DFT results

Within r2SCAN+rVV10, a free-standing (010) film of 6 cation layers cut from polar orthorhombic (Pca21) ZrO2 (polar axis c, at -3% biaxial strain, bare) (remark: not checked against measurements) is found to have an avg. O bond length (O CN = 2, lower-E_vac side) of 2.02 Å, an average Bader charge of O bonded to 2 cations at the surface with the lower vacuum level of -1.27 e, an avg. O bond length (O CN = 3, lower-E_vac side) of 2.09 Å, an average Bader charge of O bonded to 3 cations at the surface with the lower vacuum level of -1.32 e, an avg. O bond length (O CN = 4, lower-E_vac side) of 2.20 Å and an average Bader charge of O bonded to 4 cations at the surface with the lower vacuum level of -1.34 e. Within r2SCAN+rVV10, a Pca2_1 Hf₀.₅Zr₀.₅O₂ (011) slab in vacuum (8 cation layers) (polar axis c, Hf and Zr in alternate planes, with 2 × (OH⁻ added on the positive face and H⁺ added on the negative face) per 37 Å² cell) (remark: not checked against measurements) is found to have an average M–O_2c bond length on the negative polar face of 2.04 Å, a ⟨q_Bader⟩ of O bound to 2 cations at the P− face of -1.30 e, an average M–O_3c bond length on the negative polar face of 2.14 Å, a ⟨q_Bader⟩ of O bound to 3 cations at the P− face of -1.32 e, a mean bond distance to the cations for 2-coordinate OH on the negatively polarised face of 2.21 Å and an average Bader charge q_B of OH bridging 2 cations on the negatively polarised face of -0.73 e. Within r2SCAN+rVV10, a Pca2_1 HfO₂ (111) slab in vacuum (5 cation layers) (polar axis c, at +1.5% biaxial strain, with 1 × (OH⁻ added on the positive face and H⁺ added on the negative face) per 46 Å² cell) (remark: not checked against measurements) is found to have an average M–O_2c bond length on the positive polar face of 2.04 Å, an average Bader charge on O atoms bonded to 2 cations at the positively polarized surface of -1.31 e, an average M–O_3c bond length on the positive polar face of 2.15 Å, an average Bader charge on O atoms bonded to 3 cations at the positively polarized surface of -1.33 e, an average M–O_4c bond length on the positive polar face of 2.19 Å and an average Bader charge on O atoms bonded to 4 cations at the positively polarized surface of -1.33 e. Within r2SCAN+rVV10, a free-standing TiO₂(100) thin film (rutile, P42/mnm, 5 cation layers) (bare) (remark: not checked against measurements) is found to have an average bond length d_avg of surface O coordinated to 2 metal atoms of 1.84 Å, an average Bader charge of surface O_2c of -1.06 e, an average bond length d_avg of surface O coordinated to 3 metal atoms of 1.99 Å and an average Bader charge of surface O_3c of -1.20 e. a free-standing (001) film of 3 cation layers cut from θ (C2/m) Al2O3 (indexed on a 11.8 × 2.9 × 5.6 Å cell, bare) was studied in r2SCAN+rVV10 (remark: not checked against measurements), where its avg. O bond length (O CN = 2, lower-E_vac side) equals 1.76 Å, its average Bader charge of O bonded to 2 cations at the surface with the lower vacuum level equals -1.64 e, its avg. O bond length (O CN = 3, lower-E_vac side) equals 1.89 Å and its average Bader charge of O bonded to 3 cations at the surface with the lower vacuum level equals -1.65 e.